Calculated properties

antiperovskite Mn₃AgN in Pm3̄m / DFT-r2SCAN / calculated E_gap: 0.00 eV
CsKPdSe₂ in Pmmn / r²SCAN+rVV10 / calculated E_gap: 1.02 eV
Be₇NbO₉F in C2 / DFT-HSE06 / calculated E_gap: 3.61 eV
ordered Cs₀.₅Li₀.₅N₃ in P2₁/m / G0W0 with spin-orbit coupling / calculated E_gap: 7.60 eV